DFT results

SnAs2O7 (P212121, No. 19); r2SCANh; net magnetic moment μ: 0.00 Bohr magnetons per atom
MgHfF6 (P4/mmm); r2SCAN0; theoretical E_g: 8.69 eV
beta-SiC; PBE; density ρ: 3.17 g cm⁻³; energy relative to competing phases: -203 meV/atom; crystal binding energy relative to isolated atoms: 6.41 eV per atom; vs experimental value: density = 3.2 g/cm³ (cubic, 298 K), cohesive energy = 1227 kJ/mol (β, 0 K, from formation enthalpies)
Sr3SeCl4 (R-3m, No. 166); PBE; net magnetic moment μ: 0.00 Bohr magnetons per atom
RbAu (Fm-3m); HSE06; theoretical E_g: 2.56 eV
barium copper vanadium sulfide BaCuVS4 (P4/nbm, No. 125); PBE; theoretical E_g: 0.57 eV
Cu(NO3)2 (P21/c, No. 14); constrained RPA (on PBEsol's bands without spin); constrained-RPA on-site interaction U for the frontier d manifold: 3.8 eV; U/W (cRPA, frontier d bands): 3.07; ratio (cost of electron transfer between two ions)/(orbital broadening by hopping): 3.20
WMoBr4Cl2 (C2/m, No. 12); r2SCAN+U+rVV10; theoretical E_g: 2.84 eV
Zr2NTe2 (P-3m1, No. 164); vdW-DF-cx; atomic volume: 20.8 Å3/atom
calcium iron fluoride CaFeF4 (I4/mcm, No. 140); r2SCAN+U; atomic volume: 12.7 Å3/atom
Mn2TiO4(OH)2 (C2/m, No. 12); r2SCAN+U; density ρ: 4.13 g cm⁻³
WMoNi2Ir2 (Pmma); r2SCAN; ΔE_f: -0.16 eV per atom
Rb2ReF6 (Fm-3m); r2SCAN+rVV10; net magnetic moment μ: 0.00 Bohr magnetons per atom
ReO3Cl (P21/c, No. 14); r2SCAN+rVV10; theoretical minimum direct band gap: 4.08 eV
ytterbium uranium nitride YbUN2 (I41/amd, No. 141); r2SCAN; ΔE_f: -1.63 eV per atom
CsCN (R3m, No. 160); HSE06; theoretical E_g: 6.17 eV